DFT results

According to SCAN, As substituting for S (site 1 of 2) in Zn3S2Se (P21) (1 in 8) (remark: doubtful) has a net μ_spin per cell of 0.333 μB and a maximum local spin moment of 0.086 μB. At the DFT-PBE level, LiAg (P3m1) shows a lattice parameter along the a axis of 2.932 Å and a lattice constant c of 9.443 Å. At the PBE+D3(BJ) level, a (110)-oriented film of AuMg (film thickness ~9 Å) shows a density of states N(E) averaged over approximately EF ± 0.2 eV of 0.326 states/eV per atom. According to DFT-PBEsol, GaAl3Sb2As2 (Pm) has an E_f of -0.2 eV atom⁻¹.